Compound & Space group & Case & Functional & Lowest optical-branch frequency at the BZ center (negative for an imaginary mode) [1/cm] \\
\hline
AlFe & Imma, no. 74 & (001) biaxial strain, ε = +3% & r²SCAN & 100.3 \\